Q: What does DFT-r2SCAN give for FeCrGe (No. 164)?
A: The largest atomic magnetic moment is 3.22 Bohr magnetons, the magnetic polarization J is 0.31 T, the absolute value of the spin polarization at E_F is 6 % and the lowest energy among non-FM spin configurations, referenced to FM is -178 meV per magnetic atom.

Task: estimate the r²SCAN+rVV10 result for IrO5As (No. 2).
Answer: largest atomic magnetic moment 0.54 Bohr magnetons, magnetic polarization J 0.00 T and lowest energy among non-FM spin configurations, referenced to FM -23 meV per magnetic atom

Q: What does DFT-r2SCAN give for Mo2SrO5 (No. 51)?
A: The largest atomic magnetic moment is 0.36 Bohr magnetons, the magnetic polarization J is 0.00 T, the absolute value of the spin polarization at E_F is 0.00 % and the lowest energy among non-FM spin configurations, referenced to FM is -9 meV per magnetic atom.

Task: estimate the DFT-r2SCAN result for VCoY2N4 (No. 14).
Answer: largest atomic magnetic moment 1.96 Bohr magnetons, magnetic polarization J 0.00 T and lowest energy among non-FM spin configurations, referenced to FM -14 meV per magnetic atom

Task: estimate the DFT-r2SCAN result for MnLiSe2 (No. 141).
Answer: largest atomic magnetic moment 3.95 Bohr magnetons, magnetic polarization J 0.61 T, absolute value of the spin polarization at E_F 100 % and lowest energy among non-FM spin configurations, referenced to FM 24.4 meV per magnetic atom

Task: estimate the r²SCAN+rVV10 result for NiZn3S5 (No. 4).
Answer: largest atomic magnetic moment 1.22 Bohr magnetons, magnetic polarization J 0.00 T, absolute value of the spin polarization at E_F 4 % and lowest energy among non-FM spin configurations, referenced to FM -81 meV per magnetic atom

Q: What does r²SCAN+rVV10 give for Ca15CrMn2Bi6N6 (P4/mmm)?
A: The largest atomic magnetic moment is 3.64 Bohr magnetons, the magnetic polarization J is 0.00 T, the absolute value of the spin polarization at E_F is 0.00 % and the lowest energy among non-FM spin configurations, referenced to FM is -39 meV per magnetic atom.

Task: estimate the DFT-r2SCAN result for BaMnSc2S5 (P21/m).
Answer: largest atomic magnetic moment 4.06 Bohr magnetons, magnetic polarization J 0.00 T and lowest energy among non-FM spin configurations, referenced to FM -50 meV per magnetic atom

Q: What does r²SCAN+U+rVV10 give for Cu2O5Se (No. 15)?
A: The largest atomic magnetic moment is 0.69 Bohr magnetons, the magnetic polarization J is 0.00 T and the lowest energy among non-FM spin configurations, referenced to FM is -11 meV per magnetic atom.

Q: What does DFT-r2SCAN give for AlCu3O6 (No. 51) (remark: the magnetic order is undecided)?
A: The largest atomic magnetic moment is 0.70 Bohr magnetons, the magnetic polarization J is 0.17 T, the absolute value of the spin polarization at E_F is 32 % and the lowest energy among non-FM spin configurations, referenced to FM is 0.0 meV per magnetic atom.

Q: What does DFT-r2SCAN give for Mn4BeAlB4 (I-4m2)?
A: The largest atomic magnetic moment is 1.98 Bohr magnetons, the magnetic polarization J is 0.00 T, the absolute value of the spin polarization at E_F is 0.00 % and the lowest energy among non-FM spin configurations, referenced to FM is -70 meV per magnetic atom.

Q: What does DFT-HSE06 give for Ti2CuLa4O11 (No. 123)?
A: The largest atomic magnetic moment is 0.64 Bohr magnetons, the magnetic polarization J is 0.00 T and the lowest energy among non-FM spin configurations, referenced to FM is -203 meV per magnetic atom.

Q: What does DFT-r2SCAN give for FeCo3 (Immm)?
A: The largest atomic magnetic moment is 3.00 Bohr magnetons, the magnetic polarization J is 2.24 T, the absolute value of the spin polarization at E_F is 62 % and the lowest energy among non-FM spin configurations, referenced to FM is 155 meV per magnetic atom.

Task: estimate the DFT-r2SCAN result for Pd4Fe3W (No. 139).
Answer: largest atomic magnetic moment 3.32 Bohr magnetons, magnetic polarization J 0.82 T, absolute value of the spin polarization at E_F 47 % and lowest energy among non-FM spin configurations, referenced to FM 15 meV per magnetic atom

Task: estimate the r²SCAN+U result for Co2F7 (No. 15) (remark: the magnetic order is undecided).
Answer: largest atomic magnetic moment 2.72 Bohr magnetons, magnetic polarization J 0.00 T, absolute value of the spin polarization at E_F 0.00 % and lowest energy among non-FM spin configurations, referenced to FM 0.0 meV per magnetic atom

Q: What does DFT-HSE06 give for VMnBO4 (No. 62) (remark: the magnetic order is undecided)?
A: The largest atomic magnetic moment is 4.14 Bohr magnetons, the magnetic polarization J is 0.00 T and the lowest energy among non-FM spin configurations, referenced to FM is -42 meV per magnetic atom.

Task: estimate the r²SCAN+rVV10 result for SnMnS2 (No. 31).
Answer: largest atomic magnetic moment 4.09 Bohr magnetons, magnetic polarization J 0.00 T and lowest energy among non-FM spin configurations, referenced to FM -183 meV per magnetic atom

Q: What does r²SCAN+rVV10 give for SnFeSe3 (No. 2)?
A: The largest atomic magnetic moment is 3.25 Bohr magnetons, the magnetic polarization J is 0.00 T and the absolute value of the spin polarization at E_F is 1 %.

Task: estimate the DFT-r2SCAN result for HfCoYN3 (No. 8) (remark: the magnetic order is undecided).
Answer: largest atomic magnetic moment 0.92 Bohr magnetons, magnetic polarization J 0.17 T, absolute value of the spin polarization at E_F 99 % and lowest energy among non-FM spin configurations, referenced to FM 2.3 meV per magnetic atom

Task: estimate the DFT-r2SCAN result for Zn5Ta3Ba (No. 191) (remark: the magnetic order is undecided).
Answer: largest atomic magnetic moment 0.20 Bohr magnetons, magnetic polarization J 0.02 T, absolute value of the spin polarization at E_F 5 % and lowest energy among non-FM spin configurations, referenced to FM 0.0 meV per magnetic atom

Q: What does DFT-r2SCAN give for Ca5Pd3N5 (P4/mmm)?
A: The largest atomic magnetic moment is 0.55 Bohr magnetons, the magnetic polarization J is 0.00 T and the absolute value of the spin polarization at E_F is 0.00 %.

Q: What does DFT-HSE06 give for BiUO4 (R-3m)?
A: The largest atomic magnetic moment is 0.86 Bohr magnetons, the magnetic polarization J is 0.00 T and the lowest energy among non-FM spin configurations, referenced to FM is -3 meV per magnetic atom.

Task: estimate the r²SCAN+rVV10 result for NiSi2Se5F (No. 12).
Answer: largest atomic magnetic moment 0.72 Bohr magnetons, magnetic polarization J 0.00 T and absolute value of the spin polarization at E_F 0.00 %

Q: What does r²SCAN+rVV10 give for WRuO5 (No. 14)?
A: The largest atomic magnetic moment is 0.57 Bohr magnetons, the magnetic polarization J is 0.00 T and the lowest energy among non-FM spin configurations, referenced to FM is -28.2 meV per magnetic atom.

Task: estimate the r²SCAN+rVV10 result for Nb2Zn2Se5 (No. 29).
Answer: largest atomic magnetic moment 0.90 Bohr magnetons, magnetic polarization J 0.00 T, absolute value of the spin polarization at E_F 0.00 % and lowest energy among non-FM spin configurations, referenced to FM -59 meV per magnetic atom

Task: estimate the r²SCAN+U+rVV10 result for TiCrF8 (No. 35) (remark: the magnetic order is undecided).
Answer: largest atomic magnetic moment 1.55 Bohr magnetons, magnetic polarization J 0.20 T and lowest energy among non-FM spin configurations, referenced to FM 0.0 meV per magnetic atom

Task: estimate the r²SCAN+U result for MnCu8La8O17 (No. 156).
Answer: largest atomic magnetic moment 3.96 Bohr magnetons, magnetic polarization J 0.00 T and lowest energy among non-FM spin configurations, referenced to FM -18 meV per magnetic atom

Task: estimate the r²SCAN+rVV10 result for AgMn5As2 (No. 59).
Answer: largest atomic magnetic moment 4.00 Bohr magnetons, magnetic polarization J 0.09 T, absolute value of the spin polarization at E_F 7 % and lowest energy among non-FM spin configurations, referenced to FM -141 meV per magnetic atom

Q: What does r²SCAN+rVV10 give for NbAlInSe5 (No. 5)?
A: The largest atomic magnetic moment is 0.52 Bohr magnetons, the magnetic polarization J is 0.00 T, the absolute value of the spin polarization at E_F is 0.00 % and the lowest energy among non-FM spin configurations, referenced to FM is -6 meV per magnetic atom.

Q: What does r²SCAN+rVV10 give for TaAg2XeF11 (No. 1)?
A: The largest atomic magnetic moment is 0.50 Bohr magnetons, the magnetic polarization J is 0.00 T and the lowest energy among non-FM spin configurations, referenced to FM is -29 meV per magnetic atom.

Q: What does r²SCAN+rVV10 give for Cr3TeSe2 (Cmcm)?
A: The largest atomic magnetic moment is 3.70 Bohr magnetons, the magnetic polarization J is 1.14 T, the absolute value of the spin polarization at E_F is 100 % and the lowest energy among non-FM spin configurations, referenced to FM is 30.4 meV per magnetic atom.

Q: What does DFT-r2SCAN give for Mn3Ti3GeSi2 (No. 174)?
A: The largest atomic magnetic moment is 3.15 Bohr magnetons, the magnetic polarization J is 0.67 T, the absolute value of the spin polarization at E_F is 35 % and the lowest energy among non-FM spin configurations, referenced to FM is 92 meV per magnetic atom.